{"formula": "zinc-blende GaP", "sg": "F-43m", "case": "Ru migration by the interstitial mechanism, path: the lowest for long-range travel, charge 0", "xc": "r²SCAN", "remark": "not checked against measurements", "diffusion barrier [eV]": 0.84, "migration volume (positive if pressure raises the barrier) [Å^3]": 8.3, "minimum ∂E_m/∂ε_biax over orientations, (001) plane, tensile strain positive [meV/%]": -55, "dE_m/dε for in-plane biaxial strain, (001) plane (ε > 0 in tension, max. over orientations) [meV/%]": -47, "minimum strain derivative of the migration barrier over orientations, uniaxial stress along [110] (tensile strain positive) [meV/%]": -44, "highest change in migration barrier per unit tensile strain over all orientations, uniaxial stress along [110] [meV/%]": -10}
{"formula": "[Ti(C10H14N2O8)(H2O)2]²⁺(aq)", "case": "dodecahedral, singlet, ligand bound by 2 amine N and 4 carboxyl O, protonated at carboxyl O ×2; ligand, in any protonation state: ethylenediaminetetraacetate", "xc": "B3LYP-D4/C-PCM with no outer waters", "internuclear distance between the most positively charged H and the O bonded to it [Å]": 0.980, "zero-point energy correction [kJ mol⁻¹]": 831.3, "Ti coordination number": 8}
{"formula": "α-Al2O3(0001) hydroxylated to 5.1 terminal OH/nm² and 5.1 bridging OH/nm²", "case": "reaction O-H* + InMe3 → O-InMe2* + CH4 (first ligand exchange), periodic cell with a 1.37 nm² cross section", "xc": "r2SCAN+rVV10", "remark": "this method missed its lab check on barriers; includes a rearrangement after desorption", "overall activation energy (maximum energy increase from any state to any later state, including desorption) [eV]": 0.53}
{"formula": "polar orthorhombic ZrO2 (space group 29) with cation-site Nd at 6.25% and compensating O vacancies on 1.56% of the O sublattice", "case": "(111) thin film, in-plane biaxial strain 0%, one Zr30Nd2O63 quasirandom supercell, homogeneous ferroelectric switching with the path passing through the tetragonal polymorph", "xc": "HSE06 on r2SCAN+rVV10 geometries", "remark": "not checked against measurements", "energy barrier for polarization reversal [meV per formula unit]": 37.7}